DFT results

With DFT-PBEsol, we obtain for neutral V(In) in tetragonal InSc2YN (space group No. 123) (30-atom supercell, referenced to the pure elements) a formation energy E_f of 3.9 eV.

With OFR2, we obtain for a neutral N vacancy (next to 2 Hf, 2 Ti and 2 Zr) in Hf3Zr3Ti2N8 (space group Cm) (48-atom cell, from the pure elements) (remark: doubtful: it includes the strain energy of another functional's geometry) a formation energy E_f of 3.6 eV.